Simulation summary

formula, system, functional, remark, result
*Ir(C2H5)(CO)3 → *Ir(C2H4)(CO)3 + *H over Ir(111), -, r2SCAN+rVV10//rev-vdW-DF2, this method puts whole depositions too far uphill; a ligand is bound by another atom than usual, energy of reaction with all species adsorbed separately -0.41 eV
"Si0.75Ge0.25(001) 2×1, H-covered, strained to Si, −1.0%", "reaction SiH2(g) + H* → SiH3* (insertion in a surface bond) at a surface Si atom, 2.36 nm² slab cell", RPBE//r2SCAN+rVV10, not checked against measurements; a structure isn't fully relaxed; one random arrangement of the alloy, "reaction energy ΔE, separated reactants → product -2.48 eV"